## GaAl2InO6 (Cm), -1% biaxial strain in the (001) plane
HSE06@PBE results
calculated lowest direct band-gap energy E_dir: 3.933 eV

## cubic magnesium lead zirconium oxide (Mg2PbZrO6) (Fm-3m)
HSE06@PBE results
calculated lowest direct band-gap energy E_dir: 2.152 eV

## LaYTa2O8 (C2)
HSE06@PBE results
calculated lowest direct band-gap energy E_dir: 6.131 eV

## NaCl-type SrS
r²SCAN results
calculated lowest direct band-gap energy E_dir: 3.423 eV
experimental value: smallest direct gap = 4.83 eV (NaCl structure, 2 K, at X)